Calculated properties

Q: What does DFT-PBEsol give for Sr4Ag [Pm-3m]?
A: The density of states within about 0.4 eV of the Fermi level is 1.004 states/eV per atom.

Task: estimate the DFT (r2SCAN) result for Pd_Ir in Y3Ir2RhZn3 [P-62m] (doped with 8.33% palladium).
Answer: density of states within about 0.4 eV of the Fermi level 0.472 states/eV per atom

Q: What does optB86b-vdW give for VSn3S4Te4 [P3m1]?
A: The density of states within about 0.4 eV of the Fermi level is 0.537 states/eV per atom, the spin polarisation near the Fermi level is 26.26 % and the largest spin moment on one atom is 1.338 μB.

Task: estimate the r2SCAN+D3(BJ) result for ZrTiPd2Cu2Al2 [P-4m2].
Answer: density of states within about 0.4 eV of the Fermi level 0.428 states/eV per atom

Q: What does DFT (r2SCAN) give for Bi substituting for Sn in Cu2CdSnS3Se [Cm] (1 in 4)?
A: The substitution energy is 1.23 eV.

Q: What does BEEF-vdW give for Cu_Fe in FePt2Ni [P4/mmm] (on 1 of 8 sublattice sites)?
A: The density of states within about 0.4 eV of the Fermi level is 0.878 states/eV per atom, the spin polarisation near the Fermi level is -49.92 %, the net spin moment of the cell is 34.36 μB and the largest spin moment on one atom is 3.149 μB.

Task: estimate the DFT (LDA) result for Ga_Au (site 3 of 4) in PdAu9Ag2 [P4/mmm] (on 1 of 36 sublattice sites).
Answer: density of states within about 0.4 eV of the Fermi level 0.290 states/eV per atom

Task: estimate the hybrid DFT (HSE06) result for In3GaO6 [R-3].
Answer: theoretical widest gap near the Fermi level 2.990 eV and theoretical gap between filled and empty levels 2.990 eV

Q: What does PET-OMAD-S (machine-learned potential) give for neutral V_Rh in RuRhGa2 [P4/mmm] (32-atom cell, chemical potentials of the pure elements)?
A: The defect formation energy is 1.43 eV.

Task: estimate the hybrid DFT (HSE06) result for the (110) facet of Ta5Mo3 [P4/mmm] (t_film = 4.5 Å) (remark: doubtful: it includes the strain energy of another functional's geometry).
Answer: surface energy 2.88 J/m2

Task: estimate the hybrid DFT (HSE06) result for neutral C_i in HfTa2C2 [Immm] (35-atom simulation cell).
Answer: density of states within about 0.4 eV of the Fermi level 0.259 states/eV per atom

Q: What does hybrid DFT (HSE06) give for neutral V_Te in Na2TiTeO6 [R3] (40-atom simulation cell) (remark: doubtful)?
A: The theoretical widest gap near the Fermi level is 1.840 eV.

Task: estimate the DFT-PBEsol result for Pb_Ti in Ti2AlN MAX phase (doped with 25% lead) (remark: doubtful: the average over energy may be far from the value at the Fermi level itself, and can even change the other way).
Answer: density of states within about 0.4 eV of the Fermi level 0.462 states/eV per atom

Task: estimate the PET-OMat-S (machine-learned potential) result for Co_Cu in Y4RuCu2Zn [R-3m] (on 1 of 8 sublattice sites).
Answer: substitution energy 0.31 eV

Q: What does hybrid DFT (HSE06) give for the (100) surface of LuCo2Ge2 [I4/mmm] (5.8 Å film)?
A: The theoretical band gap is 0.00 eV.

Task: estimate the DFT (r2SCAN) result for the (11-20) surface of Ba2SnTe3 [P-3m1] (4.8 Å film).
Answer: electron affinity 2.21 eV

Q: What does r2SCAN+rVV10 give for CoNi2Cu5 [R3m]?
A: The net moment is 0.36 μB/atom.

Task: estimate the hybrid DFT (HSE06) result for CaAuAl4Ge2 [R-3m].
Answer: density of states within about 0.4 eV of the Fermi level 0.154 states/eV per atom

Q: What does HISS give for Zn_Ir in A15 Nb3Ir (on 1 of 8 sublattice sites)?
A: The density of states within about 0.4 eV of the Fermi level is 0.490 states/eV per atom.

Q: What does DFT-PBEsol give for the (110) facet of TaPd [P4/nmm] (t_film = 4.6 Å)?
A: The surface energy is 2.27 J/m2.

Task: estimate the hybrid DFT (HSE06) result for the (10-10) facet of Y3AgAl3Ge2 [P-62m] (t_film = 18.1 Å).
Answer: work function 2.83 eV

Q: What does hybrid DFT (HSE06) give for Pb substituting for Ge in α-cristobalite GeO2 [P41212] (1 in 8)?
A: The substitution energy is 3.79 eV.

Task: estimate the HSE06@PBE result for the (010) facet of LiC2HO2 [P-1] (t_film = 9.4 Å).
Answer: theoretical band gap 4.47 eV

Task: estimate the hybrid DFT (HSE06) result for Se_N in HfTiN2 [R-3m] (on 1 of 14 sublattice sites).
Answer: density of states within about 0.4 eV of the Fermi level 0.302 states/eV per atom